GeSbTeSe glass (atomic ratio Ge:Sb:Te:Se = 12:19:38:31) was studied in r2SCAN+rVV10 (remark: a learned potential made the glass; this method failed its lab check; its conductivities tend to be low), where its Allen-Feldman thermal conductivity at 600 K equals 0.140 W/m-K.
Zr22.1La13.5O64.4 glass was studied in r2SCAN+rVV10 (remark: a learned potential made the glass; this method failed its lab check; its conductivities tend to be low), where its Allen-Feldman thermal conductivity at 600 K equals 0.955 W/m-K.
Zr15Ta13.1Hf3.1O68.8 glass was studied in r2SCAN+rVV10 (remark: a learned potential made the glass; this method failed its lab check; its conductivities tend to be low), where its Allen-Feldman thermal conductivity at 600 K equals 1.05 W/m-K.
Si21.8Al8.5P3.8O65.9 glass was studied in r2SCAN+rVV10 (remark: a learned potential made the glass; this method failed its lab check; its conductivities tend to be low), where its Allen-Feldman thermal conductivity at 600 K equals 1.10 W/m-K.
Within r2SCAN+rVV10, SiN:H glass (46 at.% Si, 40 at.% N and 14 at.% H, ρ = 2.864 g/cm³) (remark: a learned potential made the glass; this method failed its lab check; its conductivities tend to be low) is found to have an Allen-Feldman thermal conductivity at 100 K of 0.458 W/m-K, an Allen-Feldman thermal conductivity at 150 K of 0.711 W/m-K, an Allen-Feldman thermal conductivity at 200 K of 0.896 W/m-K, an Allen-Feldman thermal conductivity at 250 K of 1.03 W/m-K, an Allen-Feldman thermal conductivity at 400 K of 1.26 W/m-K and an Allen-Feldman thermal conductivity at 500 K of 1.34 W/m-K.
Within r2SCAN+rVV10, amorphous Zr61Hf39 oxynitride with 50% N (remark: a learned potential made the glass; this method failed its lab check; its conductivities tend to be low) is found to have an Allen-Feldman thermal conductivity at 100 K of 0.434 W/m-K, an Allen-Feldman thermal conductivity at 150 K of 0.601 W/m-K, an Allen-Feldman thermal conductivity at 200 K of 0.725 W/m-K, an Allen-Feldman thermal conductivity at 250 K of 0.814 W/m-K, an Allen-Feldman thermal conductivity at 400 K of 0.955 W/m-K and an Allen-Feldman thermal conductivity at 500 K of 0.999 W/m-K.
amorphous Al79Nb21 oxide was studied in r2SCAN+rVV10 (remark: a learned potential made the glass; this method failed its lab check; its conductivities tend to be low), where its Allen-Feldman thermal conductivity at 100 K equals 0.495 W/m-K, its Allen-Feldman thermal conductivity at 150 K equals 0.774 W/m-K, its Allen-Feldman thermal conductivity at 200 K equals 0.988 W/m-K, its Allen-Feldman thermal conductivity at 250 K equals 1.15 W/m-K, its Allen-Feldman thermal conductivity at 400 K equals 1.42 W/m-K and its Allen-Feldman thermal conductivity at 500 K equals 1.50 W/m-K.
Within r2SCAN+rVV10, Sn19.1Zn10.3Ge7.4O63.2 glass (remark: a learned potential made the glass; this method failed its lab check; its conductivities tend to be low) is found to have an Allen-Feldman thermal conductivity at 100 K of 0.420 W/m-K, an Allen-Feldman thermal conductivity at 150 K of 0.556 W/m-K, an Allen-Feldman thermal conductivity at 200 K of 0.648 W/m-K, an Allen-Feldman thermal conductivity at 250 K of 0.713 W/m-K, an Allen-Feldman thermal conductivity at 400 K of 0.814 W/m-K and an Allen-Feldman thermal conductivity at 500 K of 0.845 W/m-K.
Within r2SCAN+rVV10, GaSe glass (atomic ratio Ga:Se = 17:83) (remark: a learned potential made the glass; this method failed its lab check; its conductivities tend to be low) is found to have an Allen-Feldman thermal conductivity at 100 K of 0.132 W/m-K, an Allen-Feldman thermal conductivity at 150 K of 0.140 W/m-K, an Allen-Feldman thermal conductivity at 200 K of 0.143 W/m-K, an Allen-Feldman thermal conductivity at 250 K of 0.144 W/m-K, an Allen-Feldman thermal conductivity at 400 K of 0.146 W/m-K and an Allen-Feldman thermal conductivity at 500 K of 0.147 W/m-K.
amorphous C95H5 at 3.084 g/cm³ was studied in r2SCAN+rVV10 (remark: a learned potential made the glass; the glass is under strong stress; this method failed its lab check; its conductivities tend to be low), where its Allen-Feldman thermal conductivity at 100 K equals 0.461 W/m-K, its Allen-Feldman thermal conductivity at 150 K equals 0.932 W/m-K, its Allen-Feldman thermal conductivity at 200 K equals 1.43 W/m-K, its Allen-Feldman thermal conductivity at 250 K equals 1.91 W/m-K, its Allen-Feldman thermal conductivity at 400 K equals 2.96 W/m-K and its Allen-Feldman thermal conductivity at 500 K equals 3.39 W/m-K.
Within r2SCAN+rVV10, amorphous Al40Hf36Ta24 oxide (remark: a learned potential made the glass; this method failed its lab check; its conductivities tend to be low) is found to have an Allen-Feldman thermal conductivity at 100 K of 0.366 W/m-K, an Allen-Feldman thermal conductivity at 150 K of 0.529 W/m-K, an Allen-Feldman thermal conductivity at 200 K of 0.659 W/m-K, an Allen-Feldman thermal conductivity at 250 K of 0.758 W/m-K, an Allen-Feldman thermal conductivity at 400 K of 0.927 W/m-K and an Allen-Feldman thermal conductivity at 500 K of 0.982 W/m-K.
Within r2SCAN+rVV10, In30.6Al5.1Si3.5O60.7 glass (remark: a learned potential made the glass; this method failed its lab check; its conductivities tend to be low) is found to have an Allen-Feldman thermal conductivity at 100 K of 0.414 W/m-K, an Allen-Feldman thermal conductivity at 150 K of 0.540 W/m-K, an Allen-Feldman thermal conductivity at 200 K of 0.626 W/m-K, an Allen-Feldman thermal conductivity at 250 K of 0.685 W/m-K, an Allen-Feldman thermal conductivity at 400 K of 0.775 W/m-K and an Allen-Feldman thermal conductivity at 500 K of 0.801 W/m-K.
amorphous Sb32Te50Se18 was studied in r2SCAN+rVV10 (remark: a learned potential made the glass; this method failed its lab check; its conductivities tend to be low), where its Allen-Feldman thermal conductivity at 600 K equals 0.161 W/m-K.
Al17.2Si11.2P6.7O64.9 glass was studied in r2SCAN+rVV10 (remark: a learned potential made the glass; this method failed its lab check; its conductivities tend to be low), where its Allen-Feldman thermal conductivity at 100 K equals 0.457 W/m-K, its Allen-Feldman thermal conductivity at 150 K equals 0.648 W/m-K, its Allen-Feldman thermal conductivity at 200 K equals 0.785 W/m-K, its Allen-Feldman thermal conductivity at 250 K equals 0.885 W/m-K, its Allen-Feldman thermal conductivity at 400 K equals 1.06 W/m-K and its Allen-Feldman thermal conductivity at 500 K equals 1.12 W/m-K.
Within r2SCAN+rVV10, amorphous Si95C5 at 2.349 g/cm³ (remark: a learned potential made the glass; this method failed its lab check; its conductivities tend to be low) is found to have an Allen-Feldman thermal conductivity at 600 K of 0.840 W/m-K.
SiN1.151 glass (ρ = 2.68 g/cm³) was studied in r2SCAN+rVV10 (remark: a learned potential made the glass; this method failed its lab check; its conductivities tend to be low), where its Allen-Feldman thermal conductivity at 100 K equals 0.472 W/m-K, its Allen-Feldman thermal conductivity at 150 K equals 0.753 W/m-K, its Allen-Feldman thermal conductivity at 200 K equals 0.965 W/m-K, its Allen-Feldman thermal conductivity at 250 K equals 1.12 W/m-K, its Allen-Feldman thermal conductivity at 400 K equals 1.38 W/m-K and its Allen-Feldman thermal conductivity at 500 K equals 1.47 W/m-K.